Simulation summary

According to HSE06 on r2SCAN geometries, an O atom (bonded to 3 Ga and 1 Zn; to 2 Ga and 1 Zn without the defect; 3.69 Å from the defect) at an O vacancy (charge +2; the missing O was bonded to 2 Ga and 2 Zn; nearest metals Ga at 2.5 Å, Zn at 2.6 Å, Zn at 3.0 Å, Ga at 3.1 Å and Zn at 3.1 Å) in amorphous gallium-zinc oxide (1:1 Ga:Zn) (remark: such values missed their lab check; a learned potential made the glass) has a NQCC C_Q for ¹⁷O of -4.52 MHz.